DFT results

compound, space group, system, functional, remark, result
amorphous In-Ga mixed oxide with a molar In-to-Ga ratio of 1:5, -, "O atom (neighbours Ga at 1.88 Å (which has 4 O), Ga at 1.91 Å (4 O), In at 2.14 Å (5 O)), sample 8, generated by quenching, no defect introduced, smeared by 1 eV, energy axis anchored to the peak position measured for ZnO", r²SCAN with a full core hole, not checked against measurements; a learned potential made the glass, "absolute height of the 1st of 2 peaks in the oxygen K-edge absorption spectrum 1.30 Mb; O K-edge XANES peak height (absolute cross section, 2nd of 2 peaks) 0.90 Mb"
O(2×2)/Ru(0001) surface with hcp-site O at 1/4 ML coverage, -, "C atom (in C13H17HfO; bonded to 3 C and Hf; one of 2 alike) of reacted Hf(MeCp)2Me(OMe) (split into C13H17HfO (on O) and CH3 (on Ru)), adsorbed at a surface density of 0.57 × 10¹⁴ per cm²", RPBE ΔSCF on r²SCAN+rVV10 geometries, "its lab check passed, but had no case like this; other products may be lower", "binding energy of the C 1s photoemission line (zero at the Fermi level, calibrated using one measured line) 284.72 eV"
diamond cubic Si, "Fd-3m, #227", "(Pt_Si–Li_i) defect complex, charge -1, spin 1, about Cs symmetry, nucleus: Si with 1 Pt at 2.35 Å, 3 Si at 2.35 to 2.40 Å and 1 Li at 2.69 Å, 2.35 Å from the atom with the most spin, mean of 2 alike", DFT-HSE06, "the ground state is unsure; sensitive to the k-mesh; rough, as it's sensitive to the k-mesh; the isotropic part lacks core polarization", eigenvalue of A(²⁹Si) closest to zero -71.3 MHz; ²⁹Si A-tensor principal component of second-largest magnitude -71.5 MHz; largest-magnitude principal value of the ²⁹Si hyperfine tensor -101 MHz
"hydroxylated α-cristobalite SiO2(101) (single silanols, 4.9 OH/nm²)", -, "O atom (in C2H6AlO; bonded to C and Al; accepting an H bond from O) of the adsorbed product of the step O-AlMe2* + N2O → O-AlMe(OMe)* + N2 (earlier: AlMe3 monomer binds at O-H and loses Me as CH4), adsorbed at a surface density of 0.61 × 10¹⁴ per cm²", r²SCAN ΔSCF on r²SCAN+rVV10 geometries, not checked against measurements; the product may have lower forms, chemical shift ΔEb of the oxygen 1s binding energy relative to oxygen bonded to nitrogen in N2O vapour -4.61 eV; initial-state component of the O 1s binding energy shift with respect to O bound to N in gaseous N2O -3.02 eV; final-state relaxation contribution to the O 1s chemical shift from oxygen bonded to nitrogen in the free N2O molecule -1.59 eV